r2SCAN+rVV10 predicts that polar o-HfO2 with 6.25% of the cations replaced by Bi and 1.56% of the O sites left vacant as compensation (fully relaxed, single Hf30Bi2O63 SQS) has an average dynamical charge of Bi, Born (transverse) of 4.59 e, an average dynamical charge of Hf, Born (transverse) of 5.21 e and an average dynamical charge of O, Born (transverse) of -2.63 e. r2SCAN+rVV10 gives polar o-ZrO2 with 6.25% of the cations replaced by Bi and 1.56% of the O sites left vacant as compensation (fully relaxed, single Zr30Bi2O63 SQS) an average dynamical charge of Bi, Born (transverse) of 4.65 e, an average dynamical charge of Zr, Born (transverse) of 5.38 e and an average dynamical charge of O, Born (transverse) of -2.71 e. r2SCAN+rVV10 predicts that bismuth-doped tetragonal ZrO2 (space group P42/nmc) with Bi on 18.8% of its cation sites and compensating vacancies on 4.69% of its O sites (fully relaxed, single Zr26Bi6O61 SQS) (remark: the cell is held, and may deform if free) has an average dynamical charge of Bi, Born (transverse) of 4.61 e, an average dynamical charge of Zr, Born (transverse) of 5.50 e and an average dynamical charge of O, Born (transverse) of -2.80 e.